{"compound": "monoclinic ZrO2", "space_group": "P21/c", "system": "Nb on Zr's site next to a vacancy of O, charge -1, spin 1, on the O site with 4 Zr at a mean 2.21 Å, about C1 symmetry, nucleus: Zr with 6 O at 2.08 to 2.20 Å, 3.31 Å from the atom with the most spin", "method": "HSE06 hybrid DFT", "remark": "hardly checked against measurements for such a metal; the isotropic part is numerically unsure by about 3 MHz; the isotropic part lacks core polarization", "isotropic ⁹¹Zr hyperfine coupling a [MHz]": 8.90}